Simulation summary

Compound, Space group, Case, expt., Theory, Remark, Result
struvite-type KMgAsO4·6H2O, -, -, -, r2SCAN+rVV10, has imaginary modes, minimum phonon frequency (negative if imaginary) -467 1/cm; ω_max 3793 1/cm; highest zone-center longitudinal optical phonon frequency 3793 1/cm
trigonal YScTeO6, P-31c, -, -, HSE06, -, ε_inf 3.56; refractive index n 1.89; birefringence δ 0.118; below-bandgap Fresnel reflectance 0.094; electronic polarizability αe 12.8 Å³ per formula unit
tetragonal MgHgSn2As4, I-4, mobile electrons, -, HSE06 with spin–orbit coupling, -, "S (900 K, doping 1e+18 cm⁻³) -199 μV K⁻¹; S (900 K, doping 1e+19 cm⁻³) -112 μV K⁻¹"
titania(B), -, -, "TiO2 (rutile, P42/mnm): electronic permittivity 7", r2SCAN, -, peak center of the strongest Raman line 126 1/cm; area percentage of the strongest Raman peak 14; Raman scattering efficiency of the most intense mode 790 ×10⁻⁹ per cm per sr; spectrally integrated Raman efficiency (all bands) 5700 ×10⁻⁹ per cm per sr; average electronic permittivity εel 5.53
tetragonal Sr2AgCuO4, P4/mmm, holes, -, r2SCAN with spin–orbit coupling, "The undoped crystal's own electrons and holes change the coefficient by 10 μV/K or more up to 10²¹ per cm³ at 300 K, up to 10²¹ at 600 K and up to 10²¹ at 900 K, and the second set's often at heavier doping and lower temperature too. Those values hang on the overlap, and on giving electrons and holes the same relaxation time. r2SCAN can close a real gap. HSE06 gives these bands no gap", "S (300 K, doping 1e+18 cm⁻³) 7 μV K⁻¹; S (300 K, doping 1e+19 cm⁻³) 7 μV K⁻¹; S (300 K, doping 1e+20 cm⁻³) 6 μV K⁻¹; S (300 K, doping 1e+21 cm⁻³) 5 μV K⁻¹"
Ca5Si2N6, C2/m, electrons, -, HSE06 with spin–orbit coupling, -, "S (900 K, doping 1e+18 cm⁻³) -696 μV K⁻¹; S (900 K, doping 1e+19 cm⁻³) -498 μV K⁻¹; S (900 K, doping 1e+20 cm⁻³) -301 μV K⁻¹; S (900 K, doping 1e+21 cm⁻³) -118 μV K⁻¹"
cubic Nb6AlTe, Pm-3, -, -, r2SCAN, -, rate of change of the top mode's frequency with pressure 3.0 cm-1/GPa; Gruneisen parameter of the highest phonon mode 1.83; lowest Grüneisen parameter among modes from 50 cm-1 upward 1.5; B0 172 GPa
cubic MgZrIrIn, F-43m, absolute temperature 600 K, -, r2SCAN, -, cubic anharmonic force as a percentage of the harmonic force at classical thermal displacements 18; 4ph percentage of the scattering rate of heat-carrying modes 10; wave-like tunneling share of κL in percent 7
rhombohedral Sr3FeScO6, R-3c, -, -, r2SCAN+U, without LO-TO splitting, highest-frequency Γ mode without LO–TO splitting 612 1/cm
BiSeCl, Pnma, at 300 K, -, r2SCAN+rVV10, -, median speed of heat-carrying phonons along the lowest-κ direction 0.93 km/s; τ_median of heat carriers along the axis of smallest κ 15 ps
layered perovskite lanthanum dititanate, P2_1, -, -, r2SCAN, -, powder d_eff 5.56 pm/V; largest nonlinear optical coefficient d with fundamental and second harmonic polarised in the same direction 10.0 pm/V; nonlinear optical Miller delta δM 0.077 pm/V
PbZr3O4F6, Fm-3m, electrons, -, r2SCAN with spin–orbit coupling, -, "S (600 K, doping 1e+18 cm⁻³) -717 μV K⁻¹; S (600 K, doping 1e+19 cm⁻³) -519 μV K⁻¹; S (600 K, doping 1e+20 cm⁻³) -321 μV K⁻¹; S (600 K, doping 1e+21 cm⁻³) -121 μV K⁻¹"
orthorhombic NbIrS4, Pmn2_1, holes, -, r2SCAN with spin–orbit coupling, "The undoped crystal's own electrons and holes change the coefficient by 10 μV/K or more up to 10¹⁸ per cm³ at 300 K, up to 10²⁰ at 600 K and up to 10²⁰ at 900 K, and the second set's often at heavier doping and lower temperature too. Those values, of which some even have their sign reversed, hang on the gap, and on giving electrons and holes the same relaxation time. r2SCAN usually makes a gap too narrow. HSE06 gives these bands a gap of 0.85 eV", "S (900 K, doping 1e+18 cm⁻³) -151 μV K⁻¹; S (900 K, doping 1e+19 cm⁻³) -130 μV K⁻¹; S (900 K, doping 1e+20 cm⁻³) 73 μV K⁻¹; S (900 K, doping 1e+21 cm⁻³) 136 μV K⁻¹"
trigonal Y6Ge3S14, P3, mobile electrons, -, HSE06 with spin–orbit coupling, -, "S (600 K, doping 1e+18 cm⁻³) -662 μV K⁻¹; S (600 K, doping 1e+19 cm⁻³) -464 μV K⁻¹; S (600 K, doping 1e+20 cm⁻³) -269 μV K⁻¹; S (600 K, doping 1e+21 cm⁻³) -97 μV K⁻¹"
orthorhombic ordered Sc0.5Al0.5N, Pmc2_1, absolute temperature 600 K, -, r2SCAN, -, 50% thermal conductivity accumulation frequency 139 1/cm; 90% thermal conductivity accumulation frequency 329 1/cm
GdZnSn2, P4/nmm, -, -, r2SCAN, -, one-dimensional r.m.s. amplitude of vibration of gadolinium atoms at 298 K 0.092 Å; one-dimensional r.m.s. amplitude of vibration of zinc atoms at 298 K 0.174 Å; one-dimensional r.m.s. amplitude of vibration of tin atoms at 298 K 0.144 Å
orthorhombic Cu3TaTe2S2, Cmm2, -, -, r2SCAN, -, ΔE_hull 5 meV/atom; energy of cohesion 4.28 eV/atom; density ρ 6.09 g cm⁻³; DFT+SOC formation energy -0.519 eV/atom
WMoSe3S, P-6m2, -, -, r2SCAN, -, refractive index n⊥ for polarisation normal to c 3.869; n (E ∥ c) 2.506
anti-Th3P4-type Pr4Bi3, -, -, -, r2SCAN+rVV10, -, vibrational Helmholtz free energy at 50 K 14 meV/atom; vibrational Helmholtz free energy at 100 K 5 meV/atom; vibrational Helmholtz free energy at 200 K -28 meV/atom; vibrational Helmholtz free energy at 298 K -73 meV/atom; vibrational Helmholtz free energy at 600 K -256 meV/atom; vibrational Helmholtz free energy at 1000 K -559 meV/atom
tetragonal ordered Cd0.8Zn0.2O, I4, -, -, r2SCAN with spin–orbit coupling, "The undoped crystal's own electrons and holes change the coefficient by 10 μV/K or more up to 10¹⁹ per cm³ at 300 K, up to 10²⁰ at 600 K and up to 10²⁰ at 900 K, and the second set's often at heavier doping and lower temperature too. Those values, of which some even have their sign reversed, hang on the gap, and on giving electrons and holes the same relaxation time. r2SCAN usually makes a gap too narrow. HSE06 gives these bands a gap of 1.05 eV", intrinsic thermopower at 300 K with a scattering rate proportional to the density of states -288 μV K⁻¹; intrinsic thermopower at 600 K with a scattering rate proportional to the density of states -138 μV K⁻¹; intrinsic thermopower at 900 K with a scattering rate proportional to the density of states -100 μV K⁻¹
monoclinic MnTi(PO4)2, P2_1/m, -, -, r2SCAN+U, -, Mn-projected mean phonon frequency 188 1/cm; Ti-projected mean phonon frequency 335 1/cm; P-projected mean phonon frequency 632 1/cm; O-projected mean phonon frequency 514 1/cm
Dion–Jacobson RbPrNb2O7, Imma, -, -, r2SCAN, has imaginary modes, minimum phonon frequency (negative if imaginary) -103 1/cm; ω_max 938 1/cm
cubic CuCr4TiSe8, F-43m, -, -, r2SCAN+U, without LO-TO splitting, highest-frequency Γ mode without LO–TO splitting 283 1/cm
orthorhombic Ac2NI2Cl, Ibam, absolute temperature 600 K, -, r2SCAN+rVV10, -, median velocity of phonons carrying heat along the best-conducting direction 1.6 km/s; median τ of heat-carrying phonons along the κ_max direction 2.6 ps
SrRuF6, P-1, -, -, r2SCAN, -, one-dimensional r.m.s. amplitude of vibration of strontium atoms at 0 K 0.046 Å; one-dimensional r.m.s. amplitude of vibration of ruthenium atoms at 0 K 0.035 Å; one-dimensional r.m.s. amplitude of vibration of fluorine atoms at 0 K 0.066 Å
rhombohedral Al6Ge5, R-3c, -, -, HSE06 with spin–orbit coupling, -, "intrinsic a-axis conductivity per unit relaxation time (σa/τ) at T = 600 K 0.0079 ×10¹⁸ per Ω m s; intrinsic a-axis conductivity per unit relaxation time (σa/τ) at T = 900 K 0.18 ×10¹⁸ per Ω m s; conductivity-to-relaxation-time ratio (undoped, c direction, 600 K) 0.0038 ×10¹⁸ per Ω m s; conductivity-to-relaxation-time ratio (undoped, c direction, 900 K) 0.10 ×10¹⁸ per Ω m s"
orthorhombic TiP2S6, Fdd2, -, -, r2SCAN+rVV10, without LO-TO splitting, highest-frequency Γ mode without LO–TO splitting 624 1/cm
HgSnS, P21/m, -, -, r2SCAN+rVV10, without LO-TO splitting, highest-frequency Γ mode without LO–TO splitting 255 1/cm
MgZnS2, Cm, electrons, -, r2SCAN with spin–orbit coupling, -, "S (900 K, doping 1e+18 cm⁻³) -458 μV K⁻¹; S (900 K, doping 1e+19 cm⁻³) -265 μV K⁻¹; S (900 K, doping 1e+20 cm⁻³) -106 μV K⁻¹"
monoclinic LiMoO2(PO4), P2_1/c, -, -, r2SCAN, -, one-dimensional r.m.s. amplitude of vibration of lithium atoms at 0 K 0.101 Å; one-dimensional r.m.s. amplitude of vibration of molybdenum atoms at 0 K 0.035 Å; one-dimensional r.m.s. amplitude of vibration of phosphorus atoms at 0 K 0.039 Å; one-dimensional r.m.s. amplitude of vibration of oxygen atoms at 0 K 0.059 Å
La2AgP2O, C2/m, at 300 K, -, r2SCAN, -, median speed of heat-carrying phonons along the lowest-κ direction 1.5 km/s; τ_median of heat carriers along the axis of smallest κ 13 ps
monoclinic Bi2CoMnO6, C2/c, -, -, r2SCAN+U, -, √⟨u_a²⟩ of Mn at 298 K 0.060 Å; square root of the b-axis mean-square displacement of Mn at 298 K 0.059 Å; rms vibrational amplitude of manganese in the c direction at 298 K 0.058 Å; √⟨u_a²⟩ of O at 298 K 0.089 Å; square root of the b-axis mean-square displacement of O at 298 K 0.085 Å; rms vibrational amplitude of oxygen in the c direction at 298 K 0.087 Å